Y3InO6 in R-3, no. 148 | G0W0 with the Bethe-Salpeter equation (from r²SCAN) | energy of the lowest-lying direct excitonic state at the G₀W₀+BSE level: 5.47 eV | calculated binding energy of the exciton associated with the optical gap: 0.41 eV